Crystal; Symmetry; Theory; Result
trigonal NaGeIO6; P312; r2SCAN; E_f -1.13 eV per atom
trigonal Bi2Ga2Te5; P-3m1; r2SCAN+D4; calculated band gap 0.55 eV